Simulation summary

cyclo[CH(CH3)CH2CH2CH2CH2] adsorbed on Ir(111) by detailed balance with unit sticking on optB88-vdW//rev-vdW-DF2 (remark: the same calculation in rev-vdW-DF2 missed its lab check on binding energies) → common logarithm of the desorption rate coefficient k_des in s⁻¹ at 200 °C 7.4, common logarithm of the desorption rate coefficient k_des in s⁻¹ at 300 °C 9.1, common logarithm of the desorption rate coefficient k_des in s⁻¹ at 400 °C 10.2